First-principles data

With r2SCAN+rVV10, we obtain for monoclinic CsFeTiSe3 [P2_1/m, No. 11] an average volume of cesium atoms by Bader partitioning of 36.0 Å3, an average volume of iron atoms by Bader partitioning of 13.0 Å3, an average volume of titanium atoms by Bader partitioning of 10.3 Å3 and an average volume of selenium atoms by Bader partitioning of 31.6 Å3.

With r2SCAN, we obtain for RbK2GdNb2O8 [P-3m1] a Nb–O nearest-neighbor distance of 1.79 Å, a Gd–O nearest-neighbor distance of 2.29 Å, a K–O nearest-neighbor distance of 2.52 Å and a Rb–O nearest-neighbor distance of 3.08 Å.

Calculations on hexagonal BaGdZn3GaO7 [P6_3mc, No. 186] with r2SCAN yield an electron band mass of 0.33 mₑ.

With r2SCAN, we obtain for orthorhombic TaVMn2 [Pmma, No. 51] an electronic density of states at the Fermi level N(E_F) of 0.51 per eV per atom.

With r2SCAN, we obtain for orthorhombic Ag14AlSn [Amm2, No. 38] a plasma energy ħω_p of 6.23 eV, a Fermi-surface rms average of v_F of 9.78 ×10⁵ m/s, an interconnect figure of merit ρλ of 13.5 ×10⁻¹⁶ Ω m², a lowest free-carrier plasma energy of 5.73 eV, a maximum Drude plasma frequency of 6.70 eV and an electrical resistivity times electron mean free path (ρ·λ) for transport along the best axis of 12.7 ×10⁻¹⁶ Ω m².

Calculations on Rb2TlSbO4 [I-4] with r2SCAN yield a Sb–O nearest-neighbor distance of 1.89 Å, a Tl–O nearest-neighbor distance of 2.63 Å and a Rb–O nearest-neighbor distance of 2.75 Å.

Calculations on triclinic C8H12Cl4FeN6 [P-1, No. 2] with r2SCAN+rVV10 yield a m_e* (DOS) of 9.8 mₑ, a conduction band effective density of states N_c at 300 K of 7.8e+20 cm⁻³, an energy separation to the next conduction band of the same spin of 0.15 eV, a hole effective mass m_p* of 14 mₑ, a valence-band density-of-states effective mass of 9.9 mₑ and a N_V (300 K) of 7.8e+20 cm⁻³.

Calculations on monoclinic Na8P2S [C2/m, No. 12] with r2SCAN yield an EFG V_zz (P) of -1.62 ×10²¹ V/m², an asymmetry parameter of the electric field gradient at P of 0.80, an EFG V_zz (S) of -0.84 ×10²¹ V/m², an asymmetry parameter of the electric field gradient at S of 0.60, an absolute value of eQV_zz/h at the sulfur nucleus of 1.42 MHz and a S NQR frequency ν_NQR (highest line) of 0.750 MHz.

With r2SCAN, we obtain for rhombohedral BaPdAg2Ga4 [R-3m, No. 166] an Ag–Ga nearest-neighbor distance of 2.65 Å, a Pd–Ga nearest-neighbor distance of 2.68 Å and a Ba–Ga nearest-neighbor distance of 3.40 Å.

With r2SCAN+U, we obtain for triclinic CaCrP2O7 [P-1, No. 2] an electron band mass of 2.50 mₑ.

Calculations on the Mössbauer signal from 119Sn nuclei in monoclinic SrSnBr4 [P2/m, No. 10] with r2SCAN+rVV10 yield a Sn isomer shift δ (vs. CaSnO3 or SnO2) of 4.25 mm/s, a quadrupole splitting (QS) at the Sn site of -0.21 mm/s, an EFG V_zz (Sn) of 2.54 ×10²¹ V/m² and an asymmetry parameter of the electric field gradient at Sn of 0.04.

Calculations on orthorhombic CaInBr3 [Cmcm, No. 63] with HSE06 yield a calculated electronic band gap of 3.75 eV.